Computed values

At the r²SCAN ΔSCF on r²SCAN+rVV10 geometries level, a C atom (bonded to 3 H and C; one of 2 alike) of intact adsorbed acetone on OH-terminated amorphous HfO<sub>2</sub> (6.7 OH nm⁻²) (coverage 0.84 × 10¹⁴ cm⁻²) (remark: its lab check passed, but had no case like this; one small patch, and a learned potential made the glass; a bond of the surface opens) shows a C 1s binding energy (referenced to the vacuum level of the adsorbate-free surface, calibrated to one measured line) of 289.23 eV.

According to r²SCAN ΔSCF on r²SCAN+rVV10 geometries, a C atom (bonded to 3 H and O) of intact adsorbed MeOH on Ru(0001) surface with a 1/4 ML p(2×2) oxygen adlayer in hcp hollow sites (coverage 0.99 × 10¹⁴ cm⁻²) has a BE(C 1s) relative to the Fermi edge with single-line experimental calibration of 286.34 eV.

At the RPBE ΔSCF on r²SCAN+rVV10 geometries level, a C atom (in C9H15Pt; bonded to 3 H and Pt; 5.4 Å above the adsorbate-free surface's top heavy atom) of the adsorbed product of the step Pt(MeCp)Me3 → C9H15Pt* + H* (Pt(MeCp)Me3 dissociates at a C-H bond of the ring's methyl) on (2×2) phase of fcc-site O on Ir(111) at 1/4 ML coverage (coverage 0.98 × 10¹⁴ cm⁻²) (remark: its lab check passed, but had no case like this; the product may have lower forms; a charge-transfer final state, so the main line may lie higher) shows a BE(C 1s) relative to the Fermi edge with single-line experimental calibration of 284.14 eV.

At the RPBE ΔSCF on r²SCAN+rVV10 geometries level, a C atom (bonded to N and 3 C) of gaseous tert-butylamine (tBuNH2) (isolated molecule) shows an E<sub>B</sub>(C 1s) (E<sub>vac</sub> = 0, calibrated to one experimental line) of 291.43 eV and a carbon 1s core-electron binding energy shift (ΔCEBE) from C bonded to 4 H in gaseous CH<sub>4</sub> of 0.59 eV.

According to HSE06 ΔSCF on r²SCAN+rVV10 geometries, a C atom (in C8H11O2Si; bonded to 3 H and O; one of 2 alike) of the adsorbed product of the step Si-H* + SiPh(OMe)3 → Si-SiPh(OMe)2* + MeOH on hydrogen-passivated Si(100)-2×1 surface with a single H on every dimer atom (coverage 0.85 × 10¹⁴ cm⁻²) (remark: its lab check passed, but had no case like this; the product may have lower forms) has a C 1s binding energy (referenced to the vacuum level of the adsorbate-free surface, calibrated to one measured line) of 291.21 eV.

At the r²SCAN ΔSCF on r²SCAN+rVV10 geometries level, a C atom (in C3H6O; bonded to O and 2 C, and to C of the surface) of reacted acetone (turned into C4H9O (with CH3 from the slab, on Si)) on (101)-oriented α-cristobalite SiO<sub>2</sub> with surface concentrations of 2.4 × 10¹⁴ OSi(CH3)3/cm² and 2.4 × 10¹⁴ OH/cm² (coverage 0.61 × 10¹⁴ cm⁻²) (remark: its lab check passed, but had no case like this; one of several forms of this termination; other products may be lower) shows a C 1s binding energy (referenced to the vacuum level of the adsorbate-free surface, calibrated to one measured line) of 291.21 eV.

At the PBEsol ΔSCF on r²SCAN+rVV10 geometries level, a C atom (bonded to F, and to 2 Si and Ni of the surface) of intact adsorbed CF on bare Pnma-NiSi(010) (shortest cell edge along b) (coverage 0.89 × 10¹⁴ cm⁻²) (remark: its lab check passed, but had no case like this; the thin slab distorts; the surface is metastable, as it has a lower form; a bond of the surface opens) shows a BE(C 1s) relative to the Fermi edge with single-line experimental calibration of 284.52 eV.

According to r²SCAN ΔSCF on r²SCAN+rVV10 geometries, a C atom (bonded to N and 2 C; C-N 1.35 Å, C-C 1.41 to 1.43 Å) of intact adsorbed benzotriazole on clean RuAl(110) surface (coverage 1.00 × 10¹⁴ cm⁻²) (remark: its lab check passed, but had no case like this) has a BE(C 1s) relative to the Fermi edge with single-line experimental calibration of 285.45 eV.

According to PBEsol ΔSCF on r²SCAN+rVV10 geometries, a C atom (bonded to F, and to 3 Rh of the surface) of intact adsorbed CF on bare Rh(111) (coverage 1.01 per nm²) (remark: its lab check passed, but had no case like this) has a BE(C 1s) relative to the Fermi edge with single-line experimental calibration of 285.63 eV.

At the HSE06 ΔSCF on r²SCAN+rVV10 geometries level, a C atom (bonded to 2 H, N and C; one of 2 alike) of intact adsorbed HNEt2 on amorphous Al2O3 with 7.2 OH per nm² (coverage 0.90 per nm²) (remark: one small patch, and a learned potential made the glass; the surface is metastable, as it has a lower form) shows a C 1s binding energy (referenced to the vacuum level of the adsorbate-free surface, calibrated to one measured line) of 291.59 eV.

According to r²SCAN ΔSCF on r²SCAN+rVV10 geometries, a C atom (in C3H9Si; bonded to 3 H and Si; one of 3 alike) of the adsorbed product of the step S-H* + SiMe3(NMe2) → S-SiMe3* + HNMe2 on germanium (100) surface (2×1) whose dimers each carry one hydrogen atom and one SH group, with all the groups on the same side of the row (coverage 0.78 × 10¹⁴ cm⁻²) (remark: its lab check passed, but had no case like this; the product may have lower forms) has a C 1s binding energy (referenced to the vacuum level of the adsorbate-free surface, calibrated to one measured line) of 288.92 eV.

At the r²SCAN ΔSCF on r²SCAN+rVV10 geometries level, a C atom (in C6H5S; bonded to 2 C and S) of reacted PhSH (split into C6H5S (on Zr) and H (on O)) on hydroxylated m-ZrO<sub>2</sub>(-111) at a bridging OH coverage of 4.5 nm⁻² (coverage 0.75 × 10¹⁴ cm⁻²) (remark: its lab check passed, but had no case like this; other products may be lower) shows a C 1s binding energy (referenced to the vacuum level of the adsorbate-free surface, calibrated to one measured line) of 289.52 eV.